Relaxed structures from a DFT study of randomly placed W atoms on Ti sites in TiSi2 (Fddd); 11.9 per 100 lattice sites, or 36% of the Ti sites

They can include metastable forms, forms that only their symmetry keeps from distorting, and reference structures, such as a clean host or a free molecule. Many lattices were held, and may come from another functional. Learned potentials proposed many of the starting structures, and made any amorphous part.

A periodic cell (140 Si, 45 Ti and 25 W atoms), relaxed in PBEsol with the lattice free:
210
Lattice="-4.6836 -12.2391 4.2757 4.6773 4.0659 12.7806 -11.7066 8.1524 4.2585" pbc="T T T"
Si -1.19 -3.327 2.15
Si -1.173 -0.762 2.137
Si -3.501 0.7 2.136
Ti -3.516 -2.037 2.153
Ti -7.013 4.083 4.239
Si -4.685 -10.918 4.253
W -4.678 -8.186 4.263
Si -2.335 -6.872 4.276
Si -4.678 -5.359 4.264
W -7.011 -4.124 4.269
Ti -2.353 -4.074 4.278
Si -4.665 -2.801 4.274
Si -7.025 -1.282 4.273
Si -2.35 -1.339 4.283
Ti -4.681 0.009 4.277
W 0.043 0.001 4.25
Si -7.025 1.23 4.269
Si -2.341 1.333 4.25
Si -9.343 2.8 4.255
Si -4.683 2.788 4.275
Si -9.346 5.398 4.258
Ti -5.842 -10.212 6.389
Si -8.183 -8.948 6.384
Si -3.529 -8.908 6.402
Si -10.534 -7.405 6.387
Si -5.871 -7.37 6.388
Ti -8.184 -6.114 6.387
W -3.558 -6.118 6.425
Si -10.516 -4.829 6.388
Si -5.865 -4.836 6.417
Si -1.171 -4.792 6.39
Si -3.508 -3.375 6.412
Si -8.215 -3.333 6.395
Ti -1.161 -2.053 6.398
Ti -10.536 -2.042 6.386
W -5.855 -2.036 6.412
Si -12.865 -0.776 6.398
Si -8.197 -0.719 6.405
Si -3.497 -0.716 6.409
Si -10.549 0.709 6.395
Si -5.835 0.705 6.409
Si -1.183 0.744 6.389
Ti -12.892 2.034 6.404
Ti -3.504 2.017 6.386
W 1.172 2.03 6.379
W -8.187 2.053 6.39
Si -10.543 3.315 6.415
Si -5.859 3.335 6.373
Si -1.188 3.287 6.401
Si -8.201 4.793 6.384
Si -3.508 4.836 6.385
Ti -10.517 6.101 6.406
W -5.861 6.098 6.353
Si -8.202 7.377 6.389
Si -4.677 -9.441 8.523
W -7.016 -8.181 8.523
Ti -2.372 -8.158 8.542
Si -9.358 -6.88 8.501
Si -7.044 -5.356 8.532
Si -2.335 -5.368 8.534
Si -11.706 -5.344 8.508
W -14.029 -4.097 8.529
Ti -9.377 -4.088 8.528
Ti -4.697 -4.082 8.539
Si -11.688 -2.801 8.519
Si -7.038 -2.791 8.543
Si -2.344 -2.748 8.529
Si -14.047 -1.291 8.512
Si -9.367 -1.316 8.528
Si -4.668 -1.296 8.546
Si -0.003 -1.283 8.53
Ti -11.727 0.015 8.53
Ti -7.031 -0.003 8.536
Ti -2.323 0.003 8.521
Si -9.387 1.284 8.527
Si -4.687 1.316 8.532
Si 0.002 1.269 8.533
Si -2.346 2.734 8.524
Si -11.719 2.751 8.523
Si -7.033 2.785 8.537
Si 2.353 2.784 8.533
Ti -9.353 4.096 8.505
W -4.695 4.076 8.511
W -0.021 4.066 8.54
Si -7.031 5.333 8.509
Si -11.707 5.406 8.524
Si -2.355 5.37 8.546
Si -9.365 6.854 8.516
Si -4.686 -6.913 8.563
Si -1.17 -3.376 10.644
Si -15.225 -3.305 10.637
W 1.199 -2.031 10.649
Si -10.549 -0.75 10.639
Ti -10.553 2.037 10.645
Si -8.209 3.351 10.643
Si -10.551 4.792 10.645
W -8.189 6.114 10.644
Ti -3.531 6.118 10.648
Si -3.512 -7.427 10.684
W -5.887 -6.115 10.672
Ti -1.184 -6.141 10.658
Si -8.217 -4.797 10.657
Si -3.511 -4.798 10.665
Si -5.864 -3.38 10.67
Si -10.539 -3.33 10.658
Ti -8.229 -2.059 10.667
Ti -3.51 -2.058 10.66
W -12.912 -2.012 10.67
Si -5.868 -0.715 10.662
Si -1.189 -0.749 10.662
Si -12.88 0.701 10.67
Si -8.2 0.735 10.664
Si -3.517 0.707 10.66
Si 1.172 0.756 10.666
Ti -5.868 2.025 10.654
Ti -1.166 2.042 10.653
Si -3.506 3.316 10.654
Si 1.17 3.307 10.668
Si -5.862 4.829 10.669
Si -1.201 4.839 10.67
Si -10.526 7.41 10.673
Si -5.833 7.377 10.661
Si -8.191 8.895 10.674
Si -2.337 -6.842 12.801
Si -9.372 -5.391 12.793
Si -4.674 -5.383 12.794
Si -0.001 -5.409 12.778
W -11.727 -4.059 12.807
Ti -7.051 -4.097 12.785
Ti -2.331 -4.092 12.781
Si -14.043 -2.82 12.8
Si -9.38 -2.76 12.8
Si -4.693 -2.779 12.786
Si -0.015 -2.814 12.775
Si -11.722 -1.31 12.805
Si -7.021 -1.343 12.779
Si -2.343 -1.342 12.787
W -9.398 -0.023 12.792
Ti -4.69 -0.02 12.786
W 0.004 -0.014 12.799
Si -11.732 1.326 12.781
Si -7.022 1.304 12.791
Si -2.361 1.306 12.783
Si 2.326 1.318 12.801
Si -9.374 2.748 12.772
Si -4.692 2.75 12.778
Si -0.015 2.753 12.795
Ti -7.037 4.049 12.787
Ti -11.702 4.071 12.769
Ti -2.346 4.062 12.79
Ti 2.346 4.08 12.794
Si -9.358 5.308 12.774
Si -4.674 5.338 12.783
Si 0.005 5.34 12.785
Si -2.364 6.835 12.782
Si -7.03 6.901 12.79
Ti -9.363 8.149 12.804
Ti -4.692 8.145 12.79
Si -7.027 9.445 12.799
Si -1.181 -7.477 14.917
Ti -3.53 -6.136 14.93
Si -1.184 -4.85 14.905
Si -5.874 -4.848 14.914
Si -8.207 -3.366 14.926
Si -3.49 -3.349 14.901
Si 1.172 -3.296 14.912
Ti -5.857 -2.053 14.912
Ti -1.158 -2.065 14.916
Ti -10.547 -2.049 14.938
Si -8.203 -0.799 14.911
Si -3.524 -0.757 14.906
Si 1.176 -0.78 14.929
Si -12.875 -0.718 14.934
Si -10.553 0.748 14.922
Si -5.84 0.723 14.904
Si -1.176 0.782 14.919
Ti -8.203 2.043 14.906
Ti -3.512 2.024 14.924
Si -10.55 3.306 14.903
Si -5.857 3.337 14.911
Si -1.174 3.329 14.925
Si -8.186 4.808 14.901
Si -3.518 4.761 14.916
W -5.869 6.079 14.927
W -1.169 6.11 14.932
Si -8.201 7.407 14.917
Si -3.517 7.422 14.904
Si -5.845 8.897 14.92
Ti -8.204 10.171 14.925
Si -2.345 -5.433 17.046
W -4.672 -4.079 17.042
Si -7.038 -2.777 17.037
Si -2.344 -2.779 17.039
Si -4.689 -1.344 17.036
W -7.022 -0.016 17.032
Si -9.366 1.3 17.031
Si -4.676 1.312 17.044
Si -7.009 2.733 17.043
W -9.352 4.052 17.037
Si -9.367 -1.338 17.066
Ti -11.705 -0.018 17.054
Ti -4.677 4.045 17.052
Si -7.027 5.357 17.065
Si -9.362 6.836 17.062
W -7.023 8.134 17.064
Si -7.023 10.887 17.051
Ti -8.187 -2.095 19.188
Si -10.549 -0.784 19.18
Si -8.195 0.776 19.166
Ti -10.527 2.001 19.161

A periodic cell (140 Si, 45 Ti and 25 W atoms), relaxed in PBEsol with the lattice free:
210
Lattice="-11.7138 -4.0774 0.0022 2.3408 -12.2314 8.5279 -2.3452 8.1544 12.7931" pbc="T T T"
Ti -10.525 -6.142 2.125
Si -8.188 -4.794 2.145
Si -10.537 -3.366 2.131
Si -5.851 -3.322 2.122
Si -1.153 -3.316 2.133
Ti -8.177 -2.055 2.123
Ti -3.505 -2.034 2.122
Si -5.839 -0.74 2.137
Si -1.163 -0.719 2.137
Si -7.027 -6.912 4.247
Ti -9.351 -8.165 4.254
Si -2.345 -6.888 4.289
Si -9.365 -5.361 4.26
Si 0.009 -5.386 4.258
Si -4.676 -5.322 4.277
Ti -11.696 -4.08 4.281
Ti -6.996 -4.084 4.265
W -2.361 -4.064 4.261
Si -9.365 -2.766 4.258
Si -4.691 -2.752 4.26
Si 0.019 -2.745 4.262
Si -11.711 -1.322 4.262
Si -7.031 -1.302 4.257
Si -2.33 -1.315 4.267
Ti -4.687 0.001 4.27
Si -2.347 1.327 4.263
Si -8.205 -11.53 6.396
Ti -10.556 -10.197 6.39
W -5.851 -10.194 6.391
Ti -1.198 -10.193 6.411
Si -8.214 -8.871 6.399
Si -3.506 -8.9 6.406
Si 1.151 -8.859 6.418
Si -10.551 -7.442 6.385
Si -5.853 -7.418 6.412
Si -1.175 -7.436 6.423
W -8.161 -6.132 6.395
W -3.54 -6.132 6.418
Si -10.545 -4.82 6.398
Si -5.857 -4.814 6.382
Si -1.173 -4.826 6.395
Si -8.186 -3.326 6.377
Si -3.506 -3.263 6.398
Ti -10.54 -2.042 6.4
Ti -5.847 -2.047 6.405
Ti -1.169 -2.043 6.413
Si -3.51 -0.756 6.393
Si -8.2 -0.71 6.38
Si -10.551 0.738 6.379
Si -5.852 0.699 6.397
Si -1.158 0.756 6.394
Ti -3.505 2.051 6.403
Si -1.182 3.313 6.387
Si -9.384 -15.023 8.535
Si -2.33 -13.561 8.527
Si -7.028 -13.534 8.548
W -4.689 -12.259 8.518
Ti -9.364 -12.223 8.523
Ti -0.002 -12.232 8.531
Si -7.048 -10.948 8.525
Si -9.382 -9.469 8.526
Si -0.008 -9.48 8.543
Si -4.691 -9.432 8.536
Ti -7.033 -8.16 8.535
Ti -2.382 -8.147 8.534
Si -9.373 -6.926 8.524
Si -4.706 -6.916 8.548
Si -0.01 -6.822 8.537
Si -11.71 -5.385 8.525
Si -7.027 -5.356 8.527
Si -2.342 -5.368 8.527
W -9.357 -4.053 8.539
W -4.702 -4.069 8.514
Ti -0.011 -4.053 8.52
Si -7.027 -2.751 8.518
Si -2.337 -2.783 8.527
Si -11.715 -2.742 8.528
Si -9.356 -1.305 8.519
Si -4.693 -1.295 8.523
W -11.711 0.005 8.533
Ti -7.025 -0.025 8.533
W -2.333 0.007 8.549
Si -9.385 1.315 8.539
Si -4.688 1.297 8.506
Si -7.029 2.835 8.515
Si -2.351 2.752 8.526
Ti -4.681 4.067 8.505
Si -2.341 -10.888 8.558
Ti -8.202 -10.188 10.648
Ti -8.2 -2.029 10.638
Si -8.202 0.765 10.632
W -5.856 2.011 10.648
Si -3.5 3.36 10.646
Si -5.853 4.837 10.629
W -3.512 6.109 10.638
Si -8.201 -12.951 10.658
Si -5.876 -11.484 10.661
Si -1.178 -11.516 10.67
Ti -3.544 -10.183 10.67
Ti 1.171 -10.191 10.657
Si -10.56 -8.921 10.658
Si -5.869 -8.894 10.663
Si -1.181 -8.864 10.663
Si -8.201 -7.423 10.651
Si -3.514 -7.447 10.674
Si 1.159 -7.435 10.655
W -10.538 -6.103 10.665
W -5.9 -6.134 10.664
Ti -1.193 -6.1 10.661
Si -8.212 -4.844 10.666
Si -3.526 -4.824 10.658
Si -1.177 -3.375 10.665
Si -10.563 -3.309 10.662
Si -5.873 -3.306 10.654
W -3.533 -2.038 10.682
Si -10.542 -0.791 10.662
Si -5.864 -0.712 10.657
Si -1.16 -0.727 10.686
Si -12.872 0.744 10.673
Si -3.518 0.741 10.684
Ti -1.17 2.045 10.667
Ti -10.528 2.059 10.674
Si -8.214 3.317 10.658
Ti -7.039 -12.229 12.795
Si -4.68 -10.954 12.796
Si -9.367 -10.949 12.779
Si -7.045 -9.452 12.781
Si -2.345 -9.487 12.785
Ti 0 -8.151 12.793
W -9.368 -8.141 12.796
Ti -4.716 -8.15 12.795
Si -7.041 -6.871 12.812
Si -2.353 -6.834 12.789
Si -9.385 -5.37 12.822
Si -4.679 -5.359 12.793
Si -0.026 -5.377 12.789
Ti -11.714 -4.073 12.801
W -7.039 -4.063 12.783
Ti -2.364 -4.08 12.785
Si -9.381 -2.757 12.785
Si -4.689 -2.806 12.815
Si -0.038 -2.78 12.798
Si -11.726 -1.329 12.804
Si -7.02 -1.318 12.784
Si -2.335 -1.281 12.812
W -9.341 0 12.763
Ti -4.697 -0.018 12.808
Si -11.718 1.329 12.782
Si -7.015 1.262 12.79
Si -2.33 1.264 12.808
Si -9.362 2.768 12.805
Si -4.673 2.83 12.77
Ti -11.694 4.059 12.796
W -6.999 4.1 12.777
Ti -2.353 4.059 12.782
Si -9.378 5.413 12.786
Si -4.67 5.369 12.795
Si -2.329 6.881 12.797
W -10.541 -10.175 14.929
W -5.888 -10.194 14.927
Si -8.197 -8.884 14.945
Si -3.514 -8.873 14.903
Si -10.554 -7.386 14.936
Si -5.866 -7.409 14.933
Si -1.183 -7.448 14.906
Ti -8.202 -6.103 14.941
Ti -3.533 -6.126 14.916
Si -5.861 -4.872 14.927
Si -10.552 -4.805 14.946
Si -1.184 -4.783 14.922
Si -8.212 -3.315 14.927
Si -3.51 -3.328 14.929
Ti -1.177 -2.053 14.94
Ti -10.531 -2.049 14.925
Ti -5.87 -2.01 14.914
Si -8.208 -0.802 14.921
Si -12.886 -0.712 14.922
Si -3.523 -0.735 14.938
Si -10.544 0.731 14.912
Si -5.862 0.745 14.918
Si -1.168 0.692 14.949
W -3.561 2.026 14.918
W -8.164 2.066 14.946
Si -5.853 3.318 14.922
Si -0.012 -6.896 17.032
Si -2.353 -5.375 17.03
Si -7.034 -2.787 17.04
Si -9.397 -1.295 17.05
W -7.031 -0.011 17.048
Si -9.369 -9.426 17.069
Ti -7.029 -8.138 17.069
Si -9.368 -6.869 17.06
Si -4.684 -6.847 17.055
Si -11.738 -5.361 17.071
Si -7.042 -5.393 17.068
Ti -9.367 -4.08 17.057
W -4.708 -4.07 17.076
Ti -0.003 -4.079 17.059
Si -11.716 -2.762 17.059
Si -2.334 -2.755 17.084
Si -4.687 -1.331 17.07
Ti -2.371 -0.005 17.083
Si -10.532 -8.864 19.196
Si -8.186 -7.433 19.198
W -10.532 -6.108 19.197
Ti -5.849 -6.118 19.187
Si -8.201 -4.812 19.179
Si -3.519 -4.816 19.201
Si -1.189 -3.369 19.196
Si -5.852 -3.292 19.21

A periodic cell (140 Si, 45 Ti and 25 W atoms), relaxed in PBEsol with the lattice free:
210
Lattice="-11.7044 -0.0033 -4.2633 -2.3417 -12.2288 8.5195 -2.3392 8.1606 12.7914" pbc="T T T"
W -10.504 -2.047 -2.13
Si -8.179 -0.781 -2.145
Si -10.542 0.765 -2.127
Si -11.714 -5.349 -0.004
Ti -9.348 -4.082 -0.004
Si -11.709 -2.803 0.004
Si -7.017 -2.747 -0.009
Si -9.362 -1.283 0.014
Si -4.664 -1.32 0.004
Ti -11.687 0.003 0.011
W -7.017 0.001 -0.019
Ti -2.333 0.006 0.018
Si -9.353 1.288 -0.023
Si -12.883 -7.437 2.118
W -10.523 -6.143 2.107
Si -12.894 -4.811 2.138
Si -8.173 -4.793 2.127
Si -10.519 -3.33 2.126
Si -5.848 -3.322 2.135
Ti -8.188 -2.059 2.12
Ti -12.859 -2.027 2.129
Ti -3.509 -2.018 2.127
Si -5.842 -0.765 2.128
Si -10.533 -0.729 2.14
Si -12.873 0.707 2.137
Si -8.196 0.718 2.136
Si -3.51 0.732 2.148
W -10.52 2.034 2.111
W -5.852 2.05 2.149
Si -12.875 3.364 2.127
Si -1.175 -0.706 2.153
Si -11.712 -6.866 4.249
Si -9.36 -5.331 4.24
Ti -11.707 4.101 4.248
Si -11.698 -9.444 4.257
Ti -9.359 -8.181 4.256
Si -7.004 -6.886 4.265
Si -4.681 -5.397 4.265
W -11.684 -4.069 4.27
Ti -7.034 -4.088 4.252
Ti -2.325 -4.071 4.264
Si -9.355 -2.755 4.264
Si -4.676 -2.763 4.255
Si -11.699 -1.316 4.271
Si -7.016 -1.315 4.251
Si -2.342 -1.327 4.27
Ti -9.355 0.003 4.258
Ti -4.687 -0.006 4.259
Si -11.719 1.306 4.26
Si -7.034 1.261 4.262
Si -2.327 1.3 4.275
Si -9.351 2.788 4.255
Si -4.681 2.836 4.275
Ti -7.024 4.053 4.266
Si -8.19 -11.465 6.381
Ti -10.517 -10.172 6.391
W -5.838 -10.215 6.391
Si -12.882 -8.877 6.383
Si -8.205 -8.892 6.391
Si -3.517 -8.861 6.387
Si -10.541 -7.424 6.371
Si -5.837 -7.398 6.402
Ti -12.856 -6.118 6.392
W -8.216 -6.106 6.372
Ti -3.515 -6.126 6.41
Si -10.547 -4.866 6.397
Si -5.853 -4.777 6.375
Si -3.508 -3.373 6.39
Si -12.9 -3.321 6.383
Si -8.192 -3.318 6.387
Ti -10.525 -2.032 6.406
Ti -5.867 -2.044 6.389
Si -8.201 -0.761 6.385
Si -12.862 -0.705 6.397
Si -3.515 -0.714 6.391
Si -10.517 0.737 6.384
Si -5.847 0.734 6.377
Ti -12.872 2.048 6.407
Ti -8.186 2.042 6.381
W -3.524 2.039 6.412
Si -10.545 3.311 6.379
Si -5.869 3.359 6.397
Si -12.862 4.791 6.4
Si -8.208 4.825 6.371
Si -7.005 -10.944 8.545
Si -2.358 -10.936 8.528
Si -14.072 -9.439 8.512
Si -9.372 -9.439 8.519
Si -4.668 -9.438 8.531
Ti -11.683 -8.159 8.509
W -7.043 -8.129 8.533
Ti -2.342 -8.147 8.51
Si -9.378 -6.886 8.509
Si -14.047 -6.836 8.511
Si -4.683 -6.814 8.542
Si -11.727 -5.364 8.521
Si -7.026 -5.375 8.509
Si -2.339 -5.403 8.533
Ti -14.043 -4.081 8.528
Ti -4.706 -4.074 8.519
W -9.386 -4.042 8.518
Si -11.705 -2.788 8.515
Si -7.02 -2.772 8.52
Si -2.352 -2.746 8.51
Si -14.056 -1.295 8.504
Si -9.365 -1.293 8.527
Si -4.673 -1.326 8.507
Ti -11.687 0.005 8.534
W -7.025 0.025 8.52
Ti -2.345 -0.001 8.523
Si -14.029 1.322 8.527
Si -9.364 1.321 8.513
Si -4.685 1.288 8.542
Si -11.706 2.758 8.532
Si -7.01 2.757 8.519
Si -2.318 2.796 8.532
Ti -14.041 4.063 8.533
W -9.357 4.094 8.529
Ti -4.691 4.066 8.543
Si -11.706 5.371 8.512
Si -7.023 5.365 8.541
Si -2.346 5.376 8.53
Si -9.363 6.821 8.517
Si -14.051 6.911 8.55
Ti -3.516 -10.194 10.647
Si -10.529 -8.863 10.648
Si -12.884 -7.44 10.629
W -10.518 -6.132 10.649
Si -3.502 -4.786 10.642
Si -5.849 -3.358 10.649
Ti -3.524 -2.035 10.643
Si -5.848 -0.776 10.632
Si -12.875 0.708 10.649
Ti -8.185 6.156 10.646
Si -5.838 -8.9 10.662
Si -8.196 -7.389 10.668
Si -3.515 -7.432 10.659
Ti -5.891 -6.095 10.651
Si -12.88 -4.793 10.655
Si -8.191 -4.828 10.65
Si -10.541 -3.343 10.674
W -8.192 -2.059 10.683
W -12.878 -2.032 10.659
Si -10.524 -0.726 10.652
Si -3.491 0.747 10.653
Si -8.18 0.807 10.656
Ti -10.507 2.045 10.659
Ti -5.86 2.062 10.653
Si -8.185 3.284 10.654
Si -12.855 3.382 10.666
Si -3.514 3.37 10.666
Si -10.511 4.827 10.666
Si -5.851 4.822 10.655
W -3.505 6.115 10.681
Si -5.855 7.45 10.676
Ti -4.701 -8.142 12.792
Si -11.716 -6.876 12.779
Si -7.021 -6.874 12.79
Si -14.038 -5.397 12.773
Si -4.68 -5.402 12.774
Si -9.369 -5.327 12.788
Ti -11.713 -4.074 12.8
Ti -7.046 -4.067 12.774
Si -14.051 -2.813 12.792
Si -9.389 -2.816 12.798
Si -4.674 -2.791 12.771
Si -11.702 -1.3 12.806
Si -7.027 -1.255 12.783
Ti -14.052 0.009 12.771
W -9.354 0.006 12.794
W -4.708 0 12.776
Si -11.703 1.296 12.767
Si -7.019 1.329 12.786
Si -9.366 2.754 12.793
Si -4.668 2.764 12.791
W -7.015 4.087 12.776
Si -4.674 5.381 12.817
Si -5.848 -7.424 14.93
Ti -12.883 -6.093 14.899
W -8.19 -6.115 14.934
Ti -3.518 -6.109 14.917
Si -15.204 -4.859 14.9
Si -10.551 -4.805 14.921
Si -5.853 -4.832 14.894
Si -8.205 -3.355 14.923
Si -12.861 -3.322 14.925
Si -3.512 -3.328 14.895
W -15.219 -2.011 14.911
Ti -10.535 -2.049 14.933
W -5.87 -2.047 14.901
Si -8.187 -0.752 14.943
Si -12.872 -0.712 14.914
Si -3.522 -0.723 14.921
Si -10.534 0.751 14.937
Si -5.874 0.784 14.921
Ti -8.187 2.038 14.923
Ti -3.503 2.044 14.914
Si -5.838 3.328 14.932
Si -3.512 4.788 14.925
W -14.059 -4.08 17.045
W -4.694 -4.075 17.035
Si -7.03 -2.815 17.045
Si -4.693 -1.246 17.042
Si -4.683 1.333 17.049
Si -7.031 -5.336 17.062
Ti -9.352 -4.087 17.061
Si -11.702 -2.737 17.06
Si -9.374 -1.27 17.06
Ti -7.025 0.006 17.061
Si -5.841 -3.326 19.201
